Calculated properties

At the HISS level, Mg(Si)-Hᵢ in 4H-silicon carbide (Si(k) site, total magnetization 1 μ_B (q = 0) and 0 μ_B (q = -1)) (remark: such values missed their lab check) shows a relaxation energy (charge 0, from the geometry of charge -1) of 0.42 eV, a Huang Rhys factor (charge 0, from the geometry of charge -1) of 6.2, an effective phonon energy (charge 0, along the 0/-1 configuration coordinate) of 60 meV, a relaxation energy (charge -1, from the geometry of charge 0) of 0.48 eV, a Huang Rhys factor (charge -1, from the geometry of charge 0) of 6.8 and an effective phonon energy (charge -1, along the 0/-1 configuration coordinate) of 64 meV.
According to HSE06 hybrid DFT, Zn(Ga)-v(Ga) in gallium nitride (spin state with total moment 3 μB for defect charge -1 and 2 μB for defect charge -2) (remark: the spin is unsure; the pair isn't bound at some charges; such values missed their lab check) has a relaxation energy (charge -1, from the geometry of charge -2) of 0.46 eV, a Huang Rhys factor (charge -1, from the geometry of charge -2) of 11, an effective phonon energy (charge -1, along the -1/-2 configuration coordinate) of 33 meV, a relaxation energy (charge -2, from the geometry of charge -1) of 0.55 eV, a Huang Rhys factor (charge -2, from the geometry of charge -1) of 13 and an effective phonon energy (charge -2, along the -1/-2 configuration coordinate) of 36 meV.